## wurtzite BeSe [P6_3mc], (11-20) plane strained biaxially by -1.5%
PBEsol on HSE06 bands with spin–orbit coupling results
remark: doubtful
orientation-averaged electron mobility at 300 K: 238.9 cm²/Vs
average electron mobility in the strained plane at 300 K: 99.82 cm²/Vs
μe at 300 K (⊥ strained plane): 517.2 cm²/Vs
hole mobility μh normal to the plane of strain at 300 K: 264.7 cm²/Vs

## AuCa2P [Fm-3m]
PBEsol on HSE06 bands with spin–orbit coupling results
orientation-averaged electron mobility at 300 K: 579.9 cm²/Vs
μh (300 K, directional average): 1099 cm²/Vs

## Zn2CdSeTe2 [P3m1]
PBEsol on HSE06 bands with spin–orbit coupling results
orientation-averaged electron mobility at 300 K: 660.8 cm²/Vs
in-plane (basal) electron mobility at 300 K: 626.3 cm²/Vs
c-axis electron mobility μn (300 K): 730.0 cm²/Vs
μh (300 K, directional average): 102.6 cm²/Vs
μh in the basal plane at 300 K: 148.0 cm²/Vs
hole mobility parallel to c at T = 300 K: 11.81 cm²/Vs

## InS [R-3m], (0001) plane strained biaxially by -2%
PBEsol on HSE06 bands with spin–orbit coupling results
orientation-averaged electron mobility at 300 K: 555.3 cm²/Vs
average electron mobility in the strained plane at 300 K: 491.5 cm²/Vs
μe at 300 K (⊥ strained plane): 683.1 cm²/Vs
μh (300 K, directional average): 53.79 cm²/Vs
average μh in the strain plane at 300 K: 12.82 cm²/Vs
hole mobility μh normal to the plane of strain at 300 K: 135.7 cm²/Vs
expt.: unstrained InS (orthorhombic, Pnnm): electron mobility 50 cm²/(V s)

## Mg2SeTe [R3m]
PBEsol on HSE06 bands with spin–orbit coupling results
orientation-averaged electron mobility at 300 K: 321.6 cm²/Vs
in-plane (basal) electron mobility at 300 K: 313.2 cm²/Vs
c-axis electron mobility μn (300 K): 338.5 cm²/Vs
μh (300 K, directional average): 36.74 cm²/Vs
μh in the basal plane at 300 K: 53.94 cm²/Vs
hole mobility parallel to c at T = 300 K: 2.360 cm²/Vs

## AlAgSe2 [P3m1], (0001) plane strained biaxially by -1.5%
PBEsol on HSE06 bands with spin–orbit coupling results
orientation-averaged electron mobility at 300 K: 371.6 cm²/Vs
average electron mobility in the strained plane at 300 K: 309.9 cm²/Vs
μe at 300 K (⊥ strained plane): 495.1 cm²/Vs
μh (300 K, directional average): 15.56 cm²/Vs
average μh in the strain plane at 300 K: 18.77 cm²/Vs
hole mobility μh normal to the plane of strain at 300 K: 9.144 cm²/Vs

## Al2ScYN4 [P2/m], (001) plane strained biaxially by +2.4%
PBEsol on HSE06 bands with spin–orbit coupling results
orientation-averaged electron mobility at 300 K: 267.5 cm²/Vs
average electron mobility in the strained plane at 300 K: 267.5 cm²/Vs
μe at 300 K (⊥ strained plane): 267.5 cm²/Vs
μh (300 K, directional average): 177.1 cm²/Vs
average μh in the strain plane at 300 K: 155.2 cm²/Vs
hole mobility μh normal to the plane of strain at 300 K: 220.9 cm²/Vs

## Y2S2Se [Immm]
PBEsol on HSE06 bands with spin–orbit coupling results
orientation-averaged electron mobility at 300 K: 54.94 cm²/Vs
μh (300 K, directional average): 28.98 cm²/Vs

## Mg2BaSb2 [I4/mmm]
PBEsol on HSE06 bands with spin–orbit coupling results
orientation-averaged electron mobility at 300 K: 91.91 cm²/Vs
in-plane (basal) electron mobility at 300 K: 110.3 cm²/Vs
c-axis electron mobility μn (300 K): 55.19 cm²/Vs
μh (300 K, directional average): 29.67 cm²/Vs
μh in the basal plane at 300 K: 11.20 cm²/Vs
hole mobility parallel to c at T = 300 K: 66.62 cm²/Vs

## cristobalite-type PNO [I2_12_12_1], (010) plane strained biaxially by -1%
PBEsol on HSE06 bands with spin–orbit coupling results
orientation-averaged electron mobility at 300 K: 109.2 cm²/Vs
average electron mobility in the strained plane at 300 K: 101.1 cm²/Vs
μe at 300 K (⊥ strained plane): 125.3 cm²/Vs

## HgMg3S4 [P-43m]
PBEsol on HSE06 bands with spin–orbit coupling results
orientation-averaged electron mobility at 300 K: 192.9 cm²/Vs
longitudinal electron mobility (parallel to stress, 300 K): 192.9 cm²/Vs
average μe perpendicular to the stress direction at T = 300 K: 192.9 cm²/Vs

## 4H-SiC [P6_3mc], (0001) plane strained biaxially by -3.6%
PBEsol on HSE06 bands with spin–orbit coupling results
orientation-averaged electron mobility at 300 K: 1378 cm²/Vs
μe at 300 K (⊥ strained plane): 1653 cm²/Vs
μh (300 K, directional average): 133.6 cm²/Vs
average μh in the strain plane at 300 K: 148.8 cm²/Vs
hole mobility μh normal to the plane of strain at 300 K: 103.2 cm²/Vs
expt.: SiC (4H, P63mc): hole mobility 115 cm²/(V s) (298 K, undoped); unstrained SiC (4H, P63mc): electron mobility 1000 cm²/(V s)